Simulation summary

Within PBEsol, VMoWNbO8 (Pmmm) (remark: doubtful: the cell and its end members may not have kept one structure) is found to have an alloy formation enthalpy from the Pmmm parent compounds VW2NbO8 and VMo2NbO8 of 1.904 meV/atom.